Calculated properties

Calculations on ThCoB4 (P4/mmm) with DFT-r2SCAN yield a formation energy per atom of -0.63 eV atom⁻¹.

With DFT-r2SCAN, we obtain for Be3 Ca2 Pd1 (R-3m, rhombohedral) a formation energy per atom of -0.02 eV atom⁻¹.

With DFT-r2SCAN, we obtain for potassium tetrafluoroargentate(II) (P21/c, monoclinic) a formation energy per atom of -2.30 eV atom⁻¹.

With r2SCANh, we obtain for ThOTe (P4/nmm) a formation energy per atom of -2.96 eV atom⁻¹.

With BEEF-vdW, we obtain for Ba2 O9 Sr1 Y4 (R3, rhombohedral) a formation energy per atom of -3.28 eV atom⁻¹.

With DFT-r2SCAN, we obtain for F6 K1 Rh1 (R-3, rhombohedral) a formation energy per atom of -2.07 eV atom⁻¹.

Calculations on GeH4 (C2221) with r2SCAN+D4 yield a formation energy per atom of 0.23 eV atom⁻¹.

With DFT-r2SCAN, we obtain for Co1 Ru1 Sb4 (C2/m, monoclinic) a formation energy per atom of -0.18 eV atom⁻¹.